Computed values

formula & space group & functional & net magnetic moment μ [μB/atom] & experiment \\
\hline
monoclinic chromium tantalum selenide (CrTaSe$_4$) & P2/m & r2SCAN+rVV10 & 0.00 & - \\
monoclinic Gd2O3 & C2/m & DFT-r2SCAN & 0.00 & - \\
CaLaFe2O6 & Pmn21 & r2SCAN+U & 0.90 & - \\
monoclinic barium vanadium oxide (Ba$_2$V$_3$O$_9$) & P2$_1$ & r2SCAN+U & 0.00 & - \\
monoclinic manganese technetium oxide (MnTc$_2$O$_8$) & C2/m & r2SCAN+rVV10 & 0.00 & - \\
monoclinic silver iron fluoride (Ag$_2$FeF$_6$) & C2/m & DFT-r2SCAN & 0.44 & - \\
monoclinic Ba1 Cr1 O8 P2 & C2/m & r2SCAN+U & 0.17 & - \\
θ-Fe4Al13 & C2/m & DFT-r2SCAN & 0.00 & - \\
monoclinic barium nitride (BaN$_2$) & C2/c & DFT-r2SCAN & 0.00 & - \\
triclinic Fe2 O14 P4 Sr1 & P$\bar{1}$ & r2SCAN+U & 0.00 & - \\
orthorhombic silver nickel scandium fluoride (Ag$_2$NiScF$_7$) & Imm2 & r2SCAN+U & 0.00 & - \\
orthorhombic calcium iridium oxide (Ca$_2$IrO$_4$) & Cmmm & DFT-r2SCAN & 0.00 & - \\
tetragonal CaYRh intermetallic & I4mm & r2SCAN+rVV10 & 0.03 & - \\
monoclinic barium molybdenum oxide (Ba$_5$Mo$_2$O$_{10}$) & Cc & r2SCAN+U & 0.00 & - \\
tetragonal strontium iridium oxide (Sr$_2$IrO$_4$) & I4/mmm & DFT-r2SCAN & 0.13 & Sr2IrO4 (I41/acd): saturation moment per atom = 0.02 μB (weak ferromagnetic moment from spin canting, approximate) \\
åkermanite-type Sr$_2$CuSi$_2$O$_7$ & - & DFT-r2SCAN & 0.00 & - \\
orthorhombic Cl7 Mo2 O2 Tl1 & Pmmn & r2SCAN+U+rVV10 & 0.00 & - \\
orthorhombic cobalt niobium telluride (CoNbTe$_2$) & Cmce & r2SCAN+rVV10 & 0.00 & - \\
triclinic Co1 Eu2 O14 S2 Te2 & P$\bar{1}$ & DFT-r2SCAN & 0.62 & - \\
double perovskite La$_2$NiIrO$_6$ & - & DFT-r2SCAN & 0.30 & - \\
orthorhombic manganese sulfide (MnS$_2$) & Pnnm & DFT-r2SCAN & 1.00 & - \\
orthorhombic Br4 Ce3 O4 Sc1 & Amm2 & r2SCAN+rVV10 & 0.00 & - \\
rhombohedral calcium palladium vanadium oxide (CaPd$_3$V$_4$O$_{12}$) & R$\bar{3}$ & r2SCAN+U & 0.20 & - \\
tetragonal Ge1 Mo1 O4 & I4$_1$md & DFT-r2SCAN & 0.33 & - \\